DFT results

Task: estimate the HSE06//r2SCAN+rVV10 result for clean Si0.5Ge0.5(100)-p(2×2) with asymmetric dimers after uptake of 13.1 H/nm² (1.23 nm² slab cell) (remark: a rebuilt layer, which a real surface needn't reach; one random arrangement of the alloy; r2SCAN+rVV10 missed its lab check on level shifts).
Answer: valence band maximum of the slab's upper half relative to vacuum -5.29 eV and LUMO level of the upper half of the slab relative to vacuum -3.28 eV